Simulation summary

At the r2SCAN on r2SCAN+rVV10 geometries level, a C atom (bonded to 2 H and 2 C; one of 2 alike) of intact adsorbed (1,3-cyclohexadiene)(methylcyclopentadienyl)iridium on clean Ir(111) surface (coverage 0.98 per nm²) (remark: partly dissociated, with a bond stretched by over 18%) shows a Bader charge of C (ground state) of 0.07 e.